DFT results

[r²SCAN+rVV10] rhombohedral RbDyS2(0001) covered by trigonal SrMg2Bi2(0001): interface separation energy = 0.180 J/m^2, shortest distance across the interface = 3.70 Å, interface dipole potential = 0.751 eV
[r²SCAN+rVV10] rhombohedral NaScO2(0001) covered by delafossite PtCoO2(01-12) (remark: this method failed a lab check: work of separation): interface separation energy = 0.620 J/m^2